{"compound": "orthorhombic SiBAsO₆", "space_group": "P2₁2₁2₁", "method": "r2SCAN+rVV10", "electrons' distance to the next band at their edge [eV]": 0.58, "holes' least distance to the next band, among the states near their edge [eV]": 0.00, "hole mass in the lightest direction [mₑ]": 7.09, "hole mass in the heaviest direction [mₑ]": 14.92, "distance from the holes' edge to the other spin's [eV]": 0.00, "holes' distance to the next band at their edge [eV]": 0.07}